{"compound": "trigonal SnBi4S7", "space_group": "P-3m1, No. 164", "method": "r²SCAN+rVV10", "average electron effective mass [mₑ]": 0.27}
{"compound": "BaCuO2Br", "space_group": "Cmcm", "method": "r²SCAN", "average electron effective mass [mₑ]": 2.20}
{"compound": "triclinic PdBaH2Cl8", "space_group": "P-1, No. 2", "method": "r²SCAN+rVV10", "average electron effective mass [mₑ]": 5.30}
{"compound": "triclinic PdP3O9", "space_group": "P-1, No. 2", "method": "r²SCAN", "average electron effective mass [mₑ]": 18.00}
{"compound": "orthorhombic Ca2SiS4 (calcium thiosilicate)", "space_group": "Ama2, No. 40", "method": "r²SCAN", "average electron effective mass [mₑ]": 1.10}
{"compound": "C15H13NO2", "space_group": "P-1", "method": "r²SCAN+rVV10", "average electron effective mass [mₑ]": 5.60}
{"compound": "monoclinic Zn3OF4", "space_group": "Cc, No. 9", "method": "r²SCAN", "average electron effective mass [mₑ]": 0.39}
{"compound": "orthorhombic RbN5", "space_group": "Pmmn, No. 59", "method": "r²SCAN+rVV10", "average electron effective mass [mₑ]": 4.70}
{"compound": "orthorhombic AmFeO3", "space_group": "Pnma, No. 62", "method": "r²SCAN+U", "average electron effective mass [mₑ]": 7.50}
{"compound": "orthorhombic PtGeAs", "space_group": "Pbca, No. 61", "method": "r²SCAN", "average electron effective mass [mₑ]": 0.79}
{"compound": "Rh2O3(II)-type Fe2O3", "space_group": "Pbcn", "method": "r²SCAN+U", "average electron effective mass [mₑ]": 6.40}
{"compound": "cubic LiRb2PBr6", "space_group": "Fm-3m, No. 225", "method": "r²SCAN+rVV10", "average electron effective mass [mₑ]": 0.48}